First-principles data

Se in place of As at the interface of Au(001) on GaAs(001), 1.56×10¹⁴ per cm² by DFT-HSE06 (remark: a coarse k-mesh; a lone dopant may differ; an idealized interface; the same calculation in r2SCAN failed its lab check on Si and Ge) → shift of the electron barrier (doped less clean) -0.35 eV
InAs(110) grown on rhombohedral CuAlO2(01-12) by r2SCAN+rVV10 with HSE06 band edges → valence offset (film less substrate) 1.12 eV, conduction offset (film less substrate) -2.09 eV
HfSi(001) grown on hexagonal CdSe(11-20) by r2SCAN+rVV10 → shortest distance across 2.62 Å, interface dipole -0.60 eV
Os(0001)/ZnO(10−10) (wurtzite structure) interface by r2SCAN+rVV10 with HSE06 band edges → electron barrier 0.30 eV
CuAlTe2 (copper aluminum ditelluride) [I-42d, No. 122] by dielectric-dependent hybrid r2SCAN → computed band gap with spin-orbit coupling 2.26 eV [measured: band gap 2.06 eV]
Pd5B2(201) grown on BaMg2Bi2(10-11) by r2SCAN+rVV10 (remark: this method failed a lab check: work of separation) → work of separation 1.91 J/m²
K2Te(110) grown on In2O3(110) by r2SCAN+rVV10 → work of separation 0.82 J/m², shortest distance across 2.58 Å, interface dipole -0.99 eV
I4/mmm KAgO(110) on Cmcm InPO4(010) by r2SCAN+rVV10 → work of separation 0.49 J/m², shortest distance across 2.71 Å, interface dipole -2.40 eV
SrHg(110) grown on Ca3VN3(001) by r2SCAN+rVV10 → shortest distance across 2.62 Å, interface dipole 0.18 eV
RbTmO2(10-14) grown on CaMoO4(112) by r2SCAN+rVV10 with HSE06 band edges (remark: 4f levels left out) → valence offset (film less substrate) 1.43 eV, conduction offset (film less substrate) 1.73 eV
WC(10-10) grown on AgI(100) by r2SCAN+rVV10 → shortest distance across 2.17 Å, interface dipole -0.23 eV
Lu2Ti2O7(100) grown on RuGe(100) by r2SCAN+rVV10 → work of separation 1.06 J/m², shortest distance across 1.88 Å, interface dipole 0.82 eV
Co(0001)/C(0001) (graphite structure) interface by r2SCAN+rVV10 (remark: this method failed its lab check) → work of separation 0.50 J/m², work of adhesion (at most twice the metal's surface energy) 0.50 J/m², contact angle 144 degrees [measured: Co on C (graphite): work of adhesion 3.2 J/m² (1773 K, liquid metal, contact angle)]
Li(110)/AlN(11−20) (wurtzite structure) interface by r2SCAN+rVV10 (remark: this method failed its lab check) → work of separation 1.52 J/m², work of adhesion (at most twice the metal's surface energy) 1.10 J/m², contact angle 0 degrees
film of Rh on AlGaSb2(110) by r2SCAN with HSE06 band edges (remark: this method failed a lab check: a barrier's change between two contacts on one III–V crystal; this method failed a lab check: a barrier's change between two nitrides or other such compounds on Si or Ge) → electron barrier 0.47 eV, hole barrier 0.38 eV
Ir(111)/MgTiO3(10−14) (ilmenite structure) interface by r2SCAN+rVV10 with HSE06 band edges → electron barrier 1.48 eV
CdTe(100) grown on InGaSb2(001) [zincblende (100)], lattice match 4 by DFT-HSE06 (remark: not checked against measurements) → valence offset (film less substrate) -0.65 eV, conduction offset (film less substrate) 0.54 eV
a-Si0.9P0.1O2.05/4H-SiC by r2SCAN with hybrid band edges (remark: a learned potential made the glass; this method failed a lab check: barrier for electrons) → electron barrier 3.389 eV
SrO(100) covered by DyH2(111) by r2SCAN+rVV10 with HSE06 band edges (remark: this method failed a lab check: a barrier's change between two metals on one substrate; 4f levels left out) → electron barrier 1.28 eV, hole barrier 3.50 eV
CoSi2(110)/1L ZrSe2 junction by r2SCAN+rVV10 with HSE06 band edges (remark: this method failed a lab check: a barrier's change between two contacts, against spectra) → electron barrier 0.345 eV, hole barrier 0.698 eV
PtGe2(101) grown on YNiSb(100) by r2SCAN+rVV10 (remark: this method failed a lab check: work of separation) → work of separation 2.38 J/m²
IrNi on an a-Al2O3 substrate by r2SCAN with HSE06 band edges (remark: a learned potential made the glass; doubtful) → hole barrier 3.81 eV
Pnma LaCrO3(001) on Pm-3m LaAlO3(110) by r2SCAN+rVV10 with HSE06 band edges → valence offset (film less substrate) 0.95 eV, conduction offset (film less substrate) 0.49 eV
Pb(100) grown on MnGa(001) by r2SCAN+rVV10 → work of separation 1.92 J/m², shortest distance across 2.75 Å